Simulation summary

Crystal, Symmetry, Case, Functional, Remark, Electron affinity [eV]
ordered In0.5Ga0.5Se0.5Te0.5, "P3m1, #156", "2D sheet, 1 layer", r2SCAN+D3(BJ), doubtful, 3.48